## NiPtGeSi in No. 6
r2SCAN results
electronic DOS g(EF): 0.294 states/eV per atom

## W2SSe3 in P-3m1, P-3m1 order with 5% unlike pairs
PBE+D3(BJ) results
V/N: 19.2 Å³ per atom

## FeB in No. 62, [100] axis strained by -4.5%, remaining dimensions unchanged
PBEsol results
mean nearest-neighbor separation: 1.935 Å
shortest Fe–neighbor distance in the first coordination shell: 2.075 Å
longest Fe–neighbour distance in the first coordination sphere: 2.114 Å

## Zr2CN in No. 123, -1.5% [001] uniaxial strain
PBE results
remark: without LO-TO splitting
top zone-centre optical mode: 540 1/cm